Simulation summary

cubic ZrRuTe in F4̄3m, No. 216 (start: r²SCAN) was studied in GW (G0W0@r²SCAN), where its calculated band gap equals 1.4 eV.
Within DFT (r2SCAN), cubic MoTc₂Al in Fm3̄m, No. 225 is found to have a volume of 14 Å³ per atom.
Within DFT (r2SCAN), orthorhombic Zr₁₂Si₈SeS₃ in Pmm2, No. 25 is found to have a volume of 18 Å³ per atom.
Within r²SCAN+U, Fe2MoO6 in P42/mnm is found to have a density of 5.26 g/cm³ and an energy above competing phases of 43 meV/atom.